DFT results

crystal	symmetry	method	remark	result
HfPdSiP	P4/nmm	LDA	doubtful: it includes the strain energy of another functional's geometry	formation energy -0.78 eV per atom
GeSi2O6	C222	PBE	doubtful	hole mass (harmonic mean over directions) 3.201 m_e
Ti2NbVN4	C2/m	PET-MAD-S 1.6 (machine-learned potential)	-	bulk modulus 269 GPa
Al2RhTi	I4/mmm	PBE	-	density of states within about 0.2 eV of the Fermi level 0.849 states/eV per atom; mean Fermi velocity 2.251 10⁵ m/s; spin polarisation near the Fermi level 78.94 %; largest spin moment on one atom 0.855 μB